## SrCaAu2Bi2 (P-3m1)
r2SCAN+rVV10 results
Sr 4d PDOS at EF (states/eV/Sr atom): 0.033
Ca 3d PDOS at EF (states/eV/Ca atom): 0.049
Au 5d PDOS at EF (states/eV/Au atom): 0.017
Bi 6s PDOS at EF (states/eV/Bi atom): 0.010
Bi 6p PDOS at EF (states/eV/Bi atom): 0.071

## Pt2AuIn2 (Immm)
r2SCAN results
Pt 5d PDOS at EF (states/eV/Pt atom): 0.27
Au 5d PDOS at EF (states/eV/Au atom): 0.087
In 5s PDOS at EF (states/eV/In atom): 0.083
In 5p PDOS at EF (states/eV/In atom): 0.33

## Ta6CrRu5 (Cmmm)
r2SCAN results
Ta 5d PDOS at EF (states/eV/Ta atom): 0.85
Cr 3d PDOS at EF (states/eV/Cr atom): 0.34
Ru 4d PDOS at EF (states/eV/Ru atom): 0.85

## Nb5Se2S2 (C2/m)
r2SCAN results
Nb 4d PDOS at EF (states/eV/Nb atom): 0.78
Se 4p PDOS at EF (states/eV/Se atom): 0.13
S 3p PDOS at EF (states/eV/S atom): 0.11